{"compound": "CdGa₅Li₆", "space_group": "P3m1, #156", "method": "SevenNet-0 (machine-learned potential)", "energy of formation [eV per atom]": -0.31}
{"compound": "ordered In₀.₅Al₁.₅O₃", "space_group": "Cm, #8", "method": "RPBE", "remark": "doubtful: it includes the strain energy of another functional's geometry", "energy of formation [eV per atom]": -2.28}
{"compound": "Mg₂P₂Zn", "space_group": "I4/mmm, #139", "method": "PET-OMat-S (machine-learned potential)", "energy of formation [eV per atom]": -0.35}
{"compound": "InO₆Sc₃", "space_group": "Cm, #8", "method": "DFT-LDA", "remark": "doubtful: it includes the strain energy of another functional's geometry", "energy of formation [eV per atom]": -3.33}